{"compound": "Al6NbTi", "space_group": "P4/mmm", "method": "r2SCAN", "mean atomic volume [Å³/atom]": 15.7}
{"compound": "CuLa2RhZn4", "space_group": "Amm2", "method": "r2SCAN", "mean atomic volume [Å³/atom]": 19.3}